Relaxed structures from a DFT study of Ga on In's site at the In core of the 90° Shockley partial in InP (F-43m)

They can include metastable forms and reference structures, such as a clean host or a free molecule. Learned potentials proposed many of the starting structures, and made any amorphous part.

The defect in the dipole's cell (GaIn287P288, charge +2), relaxed in r2SCAN:
576
Lattice="20.4103 -20.5032 0.021 22.9027 20.5032 -0.0398 0 0 16.707" pbc="T T T"
In 23.624 -16.655 0.017
In 18.699 -13.24 0.01
P 11.414 -10.675 0.024
P 28.302 -7.259 -0.003
In 8.964 -6.36 0.018
In 30.704 -6.433 0.02
P 30.783 -3.868 0.005
P 37.694 -3.933 -0.002
P 8.882 -3.788 0.021
In 3.968 -2.982 0.012
In 1.119 0.428 0.009
In 15.06 0.726 0.003
P 36.879 2.933 -0.007
P 7.974 2.994 -0.001
In 17.326 3.909 0
P 17.413 6.439 -0.005
P 24.594 6.422 -0.01
P 31.879 6.356 0.038
In 12.667 7.225 -0.008
In 34.304 7.243 -0.006
In 19.821 7.276 -0.01
In 27.018 7.268 -0.002
P 12.658 9.765 -0.002
P 19.831 9.824 -0.001
P 27.055 9.831 -0.006
In 15.042 10.628 0.03
In 22.23 10.69 -0.011
In 29.475 10.689 0.009
P 22.182 13.247 -0.016
P 29.452 13.258 -0.012
In 17.392 14.024 -0.005
In 24.587 14.102 -0.02
P 24.461 16.659 -0.035
In 19.64 17.492 -0.031
P 3.553 -0.442 0.08
In 8.307 0.434 0.055
P 14.84 3.203 0.082
In 31.864 3.777 0.111
P 15.006 13.172 0.086
In 33.186 -3.088 0.286
P 33.934 -0.618 0.901
P 36.007 -0.631 1.742
In 12.662 -6.346 2.042
P 12.729 -3.756 1.962
In 15.233 -2.995 2.045
P 30.05 -0.501 2.001
P 22.939 -0.433 2.049
In 25.386 0.447 1.984
In 40.853 0.446 2.041
In 11.55 0.692 1.953
In 9.05 7.304 2.037
P 22.85 20.054 2.05
P 17.629 -17.509 2.091
In 20.039 -16.649 2.098
P 19.912 -14.095 2.095
P 27.08 -14.054 2.072
In 15.028 -13.274 2.1
In 22.317 -13.241 2.094
P 15.034 -10.692 2.096
P 22.284 -10.685 2.087
P 29.445 -10.665 2.077
In 31.859 -9.898 2.086
In 10.208 -9.781 2.118
In 17.461 -9.832 2.095
In 24.682 -9.821 2.088
P 31.847 -7.364 2.089
P 17.516 -7.26 2.097
P 24.72 -7.266 2.081
P 10.22 -7.19 2.108
In 19.946 -6.415 2.087
In 27.119 -6.419 2.081
P 20.098 -3.85 2.086
P 27.226 -3.862 2.069
P 5.231 -3.814 2.112
In 36.516 -3.143 2.101
In 22.527 -2.975 2.072
In 29.624 -3.042 2.089
In 7.649 -2.917 2.142
P 15.754 -0.447 2.09
In 4.813 0.434 2.133
In 18.223 0.433 2.077
P 4.407 2.977 2.078
P 18.468 2.983 2.068
P 25.697 2.993 2.055
P 11.527 3.205 2.057
In 35.544 3.715 2.08
In 28.158 3.823 2.068
In 6.759 3.908 2.051
Ga 13.782 3.94 2.109
In 20.883 3.856 2.068
P 13.828 6.31 2.079
P 35.506 6.313 2.07
P 20.992 6.408 2.079
P 28.236 6.389 2.079
In 16.211 7.228 2.094
In 30.672 7.232 2.131
In 23.399 7.281 2.078
P 16.226 9.775 2.111
P 23.432 9.838 2.079
P 30.699 9.815 2.097
In 18.62 10.645 2.09
In 25.845 10.697 2.08
P 18.579 13.199 2.091
P 25.814 13.26 2.072
In 20.965 14.078 2.075
In 28.23 14.125 2.079
P 20.838 16.635 2.058
In 23.225 17.507 2.051
In 34.226 -6.539 2.22
P 7.294 -0.367 2.246
P 33.032 2.882 2.249
P 34.167 -4.003 2.408
In 32.353 0.413 2.648
P 12.348 -0.485 4.021
In 28.829 0.426 4.032
In 37.089 0.425 3.993
P 14.858 3.067 4.034
In 11.595 -2.976 4.122
P 26.442 -0.44 4.12
P 39.571 -0.44 4.059
In 21.76 0.438 4.147
P 36.851 2.968 4.15
In 39.291 3.835 4.132
In 17.291 3.862 4.146
In 24.49 3.856 4.145
P 10.246 6.526 4.134
In 12.663 7.263 4.15
P 24.442 16.649 4.144
In 19.64 17.524 4.133
P 21.235 -17.521 4.184
In 23.631 -16.659 4.189
P 16.276 -14.108 4.182
P 23.506 -14.107 4.182
In 18.696 -13.25 4.182
In 25.895 -13.245 4.18
P 11.418 -10.687 4.197
P 18.676 -10.689 4.178
P 25.852 -10.696 4.175
In 28.244 -9.862 4.17
In 13.833 -9.785 4.178
In 21.089 -9.836 4.176
P 21.14 -7.275 4.17
P 28.247 -7.324 4.171
P 13.86 -7.196 4.162
In 30.662 -6.594 4.184
In 16.306 -6.373 4.176
In 23.546 -6.407 4.168
In 9.018 -6.267 4.203
P 30.642 -4.072 4.162
P 37.706 -3.906 4.202
P 16.419 -3.794 4.175
P 23.686 -3.85 4.159
P 9.039 -3.654 4.211
In 3.941 -2.99 4.189
In 18.896 -2.981 4.163
In 26.092 -2.986 4.155
P 3.561 -0.444 4.174
P 19.304 -0.438 4.194
In 1.147 0.432 4.151
In 14.697 0.516 4.207
P 29.351 2.945 4.179
P 22.062 2.986 4.15
P 7.896 3.111 4.152
In 10.258 4.007 4.174
P 31.875 6.347 4.243
P 17.404 6.405 4.178
P 24.605 6.416 4.158
In 34.307 7.227 4.165
In 19.805 7.26 4.168
In 27.028 7.276 4.163
P 12.65 9.802 4.158
P 19.825 9.81 4.173
P 27.073 9.845 4.164
In 15.05 10.614 4.206
In 22.222 10.681 4.167
In 29.495 10.72 4.177
P 22.175 13.236 4.162
P 29.499 13.304 4.163
In 17.395 14.042 4.184
In 24.577 14.094 4.157
In 31.848 3.768 4.332
P 15.027 13.15 4.26
In 8.363 0.594 4.403
In 32.927 -3.126 4.486
P 32.253 -0.637 5.125
In 10.823 0.6 5.749
P 30.173 -0.634 5.944
P 36.127 -0.503 6.138
In 40.828 0.431 6.149
P 17.526 -7.252 6.25
P 20.101 -3.849 6.242
In 29.584 -3.128 6.235
In 22.527 -2.978 6.246
P 22.929 -0.436 6.232
In 25.345 0.46 6.229
P 11.429 3.049 6.2
P 18.455 2.985 6.231
P 25.675 3.003 6.243
In 20.873 3.848 6.234
In 13.807 3.898 6.218
In 28.121 3.851 6.239
P 13.834 6.437 6.241
In 9.052 7.304 6.241
In 23.401 7.269 6.247
P 25.8 13.24 6.244
In 20.974 14.097 6.248
In 28.213 14.098 6.246
P 20.837 16.655 6.226
In 23.225 17.523 6.229
P 22.864 20.074 6.197
P 17.605 -17.52 6.264
In 20.022 -16.663 6.27
P 19.902 -14.105 6.273
P 27.08 -14.062 6.28
In 22.309 -13.252 6.272
In 15.072 -13.23 6.272
P 15.052 -10.662 6.262
P 22.277 -10.694 6.267
P 29.447 -10.662 6.263
In 31.86 -9.888 6.274
In 10.213 -9.783 6.285
In 17.477 -9.817 6.263
In 24.674 -9.83 6.262
P 24.707 -7.276 6.26
P 31.849 -7.347 6.291
P 10.227 -7.192 6.285
In 19.953 -6.409 6.254
In 27.107 -6.446 6.261
In 12.666 -6.325 6.275
P 27.189 -3.894 6.256
P 5.198 -3.849 6.27
P 12.737 -3.732 6.29
In 36.509 -3.051 6.274
In 7.602 -2.93 6.284
In 15.234 -2.906 6.282
P 7.002 -0.433 6.327
In 4.627 0.428 6.305
In 18.114 0.443 6.294
P 4.389 2.984 6.263
In 35.639 3.839 6.28
In 6.756 3.895 6.268
P 20.994 6.404 6.252
P 28.226 6.411 6.259
P 35.556 6.4 6.256
In 16.233 7.262 6.273
In 30.659 7.258 6.306
P 16.242 9.804 6.295
P 23.429 9.828 6.252
P 30.696 9.833 6.272
In 18.637 10.656 6.264
In 25.842 10.68 6.252
P 18.595 13.204 6.264
In 34.238 -6.529 6.363
P 15.646 -0.356 6.382
P 33.217 2.937 6.431
P 34.192 -3.987 6.482
In 33.846 0.462 6.821
P 10.547 -0.453 8.079
P 26.634 -0.43 8.243
In 29.127 0.434 8.184
In 37.367 0.402 8.171
In 28.272 -9.806 8.348
P 21.137 -7.264 8.348
P 13.894 -7.237 8.336
In 16.33 -6.395 8.341
In 23.546 -6.399 8.348
P 16.476 -3.833 8.325
P 23.692 -3.837 8.338
In 18.926 -2.988 8.336
In 26.1 -2.958 8.336
In 11.261 -2.925 8.278
P 19.365 -0.454 8.314
P 39.758 -0.451 8.286
In 21.77 0.446 8.31
P 36.881 2.934 8.348
P 7.932 2.985 8.336
P 22.057 2.994 8.326
P 29.383 2.975 8.307
P 14.998 3.116 8.314
In 39.297 3.849 8.329
In 10.282 3.911 8.299
In 17.375 3.914 8.338
In 24.48 3.868 8.33
P 24.594 6.421 8.342
P 10.252 6.452 8.308
In 34.304 7.243 8.348
In 12.649 7.268 8.33
In 19.836 7.292 8.343
P 12.649 9.802 8.337
P 27.049 9.824 8.346
In 22.239 10.698 8.342
P 29.436 13.241 8.342
P 22.184 13.254 8.338
In 17.395 14.031 8.347
In 24.588 14.105 8.334
P 24.456 16.661 8.319
In 19.643 17.496 8.323
P 21.223 -17.522 8.362
In 23.616 -16.656 8.368
P 16.281 -14.095 8.366
P 23.509 -14.099 8.362
In 18.7 -13.24 8.364
In 25.889 -13.2 8.354
P 11.415 -10.675 8.379
P 18.674 -10.677 8.356
P 25.873 -10.652 8.351
In 13.84 -9.811 8.357
In 21.089 -9.827 8.355
P 28.302 -7.256 8.352
In 8.945 -6.382 8.375
In 30.706 -6.435 8.368
P 30.785 -3.869 8.357
P 37.697 -3.926 8.352
P 8.847 -3.824 8.377
In 3.961 -2.982 8.367
P 3.547 -0.441 8.431
In 1.116 0.428 8.363
In 8.163 0.414 8.418
P 31.879 6.356 8.392
P 17.444 6.451 8.353
In 27.017 7.264 8.35
P 19.843 9.839 8.353
In 15.043 10.637 8.382
In 29.469 10.677 8.362
P 15.008 13.182 8.439
In 14.535 0.608 8.527
In 31.863 3.776 8.464
In 33.187 -3.088 8.639
P 33.935 -0.617 9.254
In 12.055 0.606 9.82
P 36.008 -0.628 10.096
P 12.751 -3.723 10.291
In 25.395 0.45 10.331
P 17.633 -17.508 10.448
P 27.081 -14.061 10.428
P 22.286 -10.684 10.442
P 29.446 -10.668 10.43
In 31.856 -9.889 10.438
In 17.461 -9.828 10.445
In 24.684 -9.82 10.442
P 31.846 -7.355 10.444
P 17.515 -7.257 10.441
P 24.72 -7.264 10.435
In 19.944 -6.411 10.437
In 27.119 -6.416 10.436
In 12.668 -6.309 10.389
P 27.225 -3.859 10.423
P 20.097 -3.847 10.433
In 22.525 -2.969 10.422
In 29.625 -3.045 10.443
In 15.272 -2.933 10.396
P 30.047 -0.502 10.353
P 15.919 -0.444 10.418
P 22.955 -0.428 10.386
In 18.289 0.435 10.425
In 40.862 0.448 10.4
P 4.391 2.975 10.433
P 11.429 3.046 10.377
P 18.505 2.987 10.422
P 25.695 2.997 10.41
In 35.545 3.715 10.434
In 28.156 3.824 10.422
In 6.747 3.898 10.396
In 20.901 3.863 10.425
In 13.783 3.963 10.383
P 35.506 6.313 10.424
P 21.005 6.416 10.432
P 28.238 6.391 10.433
P 13.844 6.488 10.43
In 9.054 7.299 10.383
In 16.249 7.28 10.438
In 23.408 7.286 10.433
P 23.436 9.842 10.433
In 18.64 10.672 10.442
In 25.847 10.698 10.434
P 18.589 13.221 10.445
P 25.811 13.259 10.426
In 20.975 14.091 10.429
In 28.226 14.121 10.433
P 20.843 16.646 10.413
In 23.23 17.514 10.408
P 22.863 20.061 10.415
In 20.044 -16.649 10.456
P 19.914 -14.095 10.45
In 15.029 -13.273 10.455
In 22.319 -13.242 10.45
P 15.035 -10.69 10.451
In 10.212 -9.774 10.471
P 10.23 -7.185 10.458
P 5.222 -3.82 10.465
In 36.517 -3.14 10.455
In 7.642 -2.928 10.502
In 4.782 0.432 10.504
In 30.673 7.234 10.485
P 16.248 9.819 10.464
P 30.703 9.816 10.451
In 34.227 -6.535 10.573
P 7.239 -0.387 10.636
P 33.031 2.882 10.602
P 34.168 -3.999 10.762
In 32.351 0.413 11
P 12.337 -0.418 12.212
In 37.089 0.426 12.347
In 11.636 -2.889 12.444
P 39.572 -0.437 12.414
In 28.828 0.426 12.387
P 21.241 -17.519 12.545
P 16.276 -14.107 12.536
P 23.509 -14.107 12.54
In 18.696 -13.248 12.535
In 25.899 -13.248 12.532
P 18.675 -10.686 12.529
P 25.855 -10.698 12.529
In 28.248 -9.863 12.523
In 13.831 -9.776 12.529
In 21.089 -9.833 12.528
P 21.138 -7.272 12.522
P 28.248 -7.325 12.525
P 13.858 -7.186 12.51
In 30.664 -6.597 12.543
In 16.31 -6.379 12.526
In 23.544 -6.403 12.52
In 9.029 -6.252 12.547
P 30.642 -4.074 12.518
P 16.431 -3.807 12.524
P 23.684 -3.845 12.511
In 3.945 -2.99 12.546
In 18.904 -2.983 12.518
In 26.091 -2.982 12.509
P 19.401 -0.452 12.529
P 26.439 -0.436 12.477
In 1.158 0.434 12.525
In 14.723 0.434 12.461
In 21.826 0.443 12.506
P 29.35 2.946 12.533
P 14.926 2.993 12.471
P 22.069 2.995 12.518
P 36.852 2.969 12.503
P 7.88 3.099 12.506
In 39.293 3.836 12.487
In 17.317 3.851 12.494
In 24.495 3.862 12.505
In 10.25 3.973 12.452
P 17.412 6.401 12.522
P 24.61 6.422 12.515
P 10.252 6.503 12.472
In 34.307 7.229 12.519
In 12.649 7.308 12.51
In 19.81 7.262 12.516
In 27.033 7.281 12.518
P 12.643 9.839 12.525
P 19.83 9.813 12.525
P 27.077 9.849 12.518
In 22.227 10.684 12.521
In 29.5 10.727 12.529
P 22.178 13.239 12.517
P 29.509 13.311 12.514
In 17.397 14.048 12.54
In 24.581 14.096 12.512
P 24.446 16.652 12.5
In 19.642 17.528 12.489
In 23.639 -16.66 12.552
P 11.418 -10.684 12.551
P 37.707 -3.901 12.557
P 9.07 -3.64 12.554
P 3.575 -0.443 12.568
P 31.876 6.349 12.597
In 15.052 10.625 12.559
P 15.029 13.16 12.615
In 31.847 3.769 12.685
In 32.927 -3.125 12.841
In 8.35 0.585 12.76
P 32.251 -0.636 13.479
In 10.873 0.653 13.976
P 30.171 -0.634 14.298
P 36.124 -0.504 14.49
In 40.825 0.432 14.505
P 11.419 3.086 14.528
In 13.788 3.908 14.536
P 17.606 -17.519 14.619
In 20.024 -16.662 14.627
P 19.902 -14.104 14.627
P 27.087 -14.064 14.636
In 22.309 -13.251 14.626
In 15.07 -13.229 14.624
P 15.051 -10.66 14.612
P 22.276 -10.692 14.62
P 29.45 -10.669 14.616
In 10.214 -9.777 14.638
In 17.477 -9.82 14.617
In 24.673 -9.828 14.612
P 17.527 -7.255 14.605
P 24.705 -7.275 14.611
P 10.23 -7.185 14.634
In 19.954 -6.412 14.61
In 27.107 -6.446 14.614
In 12.664 -6.313 14.621
P 20.104 -3.852 14.599
P 27.188 -3.894 14.609
P 5.213 -3.844 14.624
P 12.728 -3.716 14.633
In 29.583 -3.128 14.589
In 36.508 -3.051 14.629
In 15.237 -2.983 14.642
In 22.531 -2.977 14.603
In 7.625 -2.943 14.621
P 15.754 -0.431 14.621
P 22.944 -0.437 14.611
In 18.23 0.439 14.592
In 25.357 0.462 14.596
P 4.41 2.985 14.628
P 18.444 2.989 14.613
P 25.68 3.006 14.602
In 35.638 3.84 14.633
In 6.778 3.895 14.629
In 20.872 3.852 14.604
In 28.125 3.855 14.595
P 13.837 6.442 14.586
P 20.991 6.406 14.607
P 28.228 6.414 14.615
P 35.555 6.4 14.609
In 9.06 7.296 14.573
In 16.235 7.266 14.604
In 23.401 7.271 14.602
P 16.243 9.806 14.645
P 23.431 9.829 14.608
P 30.698 9.838 14.626
In 18.638 10.655 14.613
In 25.844 10.684 14.606
P 18.596 13.203 14.617
P 25.806 13.244 14.599
In 20.975 14.096 14.601
In 28.221 14.102 14.597
P 20.838 16.654 14.581
In 23.226 17.522 14.585
P 22.859 20.072 14.557
In 31.861 -9.889 14.651
P 31.849 -7.349 14.656
In 34.237 -6.53 14.72
P 7.068 -0.439 14.733
In 4.674 0.432 14.69
In 30.661 7.263 14.661
P 34.191 -3.988 14.837
P 33.217 2.937 14.784
In 33.844 0.462 15.174
P 10.855 -0.344 16.486
In 29.129 0.434 16.541
In 37.362 0.401 16.523
P 39.75 -0.456 16.637
P 26.639 -0.432 16.609
In 10.306 3.948 16.632
P 21.229 -17.521 16.716
P 16.279 -14.094 16.717
P 23.511 -14.098 16.714
In 25.889 -13.197 16.704
P 18.673 -10.677 16.711
P 25.871 -10.65 16.703
In 13.84 -9.813 16.708
In 21.088 -9.828 16.708
In 28.272 -9.81 16.699
P 21.137 -7.265 16.703
P 13.889 -7.237 16.684
In 16.332 -6.416 16.702
In 23.547 -6.402 16.702
P 16.48 -3.849 16.697
P 23.694 -3.839 16.694
In 18.934 -3 16.694
In 26.102 -2.959 16.691
In 11.303 -2.9 16.657
P 19.343 -0.457 16.691
In 21.764 0.442 16.682
P 22.056 2.989 16.688
P 29.386 2.975 16.661
In 39.294 3.849 16.681
In 24.482 3.869 16.687
P 10.252 6.475 16.663
